RPBE predicts that the (100) surface of Ni3InN [Pm-3m] has a CO adsorption energy (RPBE) of -1.24 eV.
RPBE gives the HfSc5N5 (010) surface [C2/m, #12] a CO adsorption energy (RPBE) of -2.75 eV.
RPBE predicts that the (-113) surface of Rh2Pd13 [P-1] has a CO adsorption energy (RPBE) of -1.822 eV.
RPBE predicts that Sn2ZnHgSb4 [I-4, #82] (remark: relaxed again to a volume 10% larger than its try's) has a CO adsorption energy (RPBE) of -0.07 eV.
RPBE gives W4Nb [R-3m, #166] (remark: −1.90 eV on another face) a CO adsorption energy (RPBE) of -1.68 eV.
RPBE gives Pd4La3 [R-3, #148] (remark: −0.75 eV and −1.06 eV on other faces) a CO adsorption energy (RPBE) of -1.12 eV.
RPBE predicts that the GaPdZr4 (001) surface [I422, #97] has a CO adsorption energy (RPBE) of -2.56 eV.
RPBE predicts that the Ga3CuAs2Te2 (001) surface [P-4m2, #115] has a CO adsorption energy (RPBE) of -0.57 eV.
RPBE predicts that the BiCdNi (111) surface [F-43m, #216] (remark: relaxed again to a volume 9% larger than its try's) has a CO adsorption energy (RPBE) of -1.17 eV, a COOH adsorption energy (RPBE) of -0.55 eV and a CO adsorption energy minus COOH adsorption energy using the RPBE functional of -0.62 eV.
RPBE gives the (111) surface of L12 NbRu3 [Pm-3m] a CO adsorption energy (RPBE) of -1.781 eV.
RPBE gives the rhombohedral germanium monotelluride (11-20) surface (remark: relaxed again to a volume 9% larger than its try's) a CO adsorption energy (RPBE) of -0.01 eV.
RPBE predicts that B2 MgY (remark: −2.11 eV on another face) has a CO adsorption energy (RPBE) of -3.14 eV.
RPBE predicts that the BiHgCs (11-24) surface [P6_3/mmc, #194] (remark: relaxed again to a c axis 8% longer than its try's) has a CO adsorption energy (RPBE) of -0.11 eV, a COOH adsorption energy (RPBE) of -0.06 eV and a CO adsorption energy minus COOH adsorption energy using the RPBE functional of -0.05 eV.
RPBE predicts that Pt6HfMg5 [Cmmm, #65] (remark: −1.28 eV on another face) has a CO adsorption energy (RPBE) of -0.856 eV.
RPBE gives the (10-11) surface of Pt3Bi4Te2 [P3] a CO adsorption energy (RPBE) of -0.66 eV, a COOH adsorption energy (RPBE) of -0.34 eV and a CO adsorption energy minus COOH adsorption energy using the RPBE functional of -0.32 eV.
RPBE gives the Bi4PbIn4 (301) surface [I4/m, #87] (remark: relaxed again to a volume 8% larger than its try's) a CO adsorption energy (RPBE) of 0.00 eV.